1. gas-phase dissociative electron attachment e⁻ + MoCpMe → MoMe⁻ + Cp: ωB97M-V//ωB97X-D3(BJ) (remark: not checked against measurements) thermochemical threshold energy at 0 K 2.75 eV
2. amorphous Al2O3 with 7.2 OH per nm², N atom (bonded to H, and to O and 2 Al of the surface) of intact adsorbed NH, coverage 0.90 per nm²: PBEsol ΔSCF on r2SCAN+rVV10 geometries (remark: one small patch, and a learned potential made the glass; the surface is metastable, as it has a lower form; at best metastable, as a reacted form is lower; a bond of the surface opens) core-level N 1s binding energy (from the vacuum level of the adsorbate-free surface, calibrated to one measured line) 404.67 eV
3. amorphous gallium zinc oxide with an atomic Ga:Zn ratio of 1:1, O atom (bonded to 1 Ga and 3 Zn at 1.84 to 2.03 Å), defect-free, quenched sample 1: r2SCAN with semicore states (remark: such values missed their lab check; a learned potential made the glass) quadrupole coupling C_Q of ¹⁷O 1.85 MHz
4. C54 TiSi2(001) homojunction with 6.8 O at./nm² at the interface, listed from the bottom up, close-packed rows parallel, with a the shortest axis and c the longest: PBEsol (remark: the same calculation in r2SCAN missed its lab check; an idealized interface; the parted faces rebuild; a lower structure may exist) work of separation (at the weakest cut) 1.86 J/m²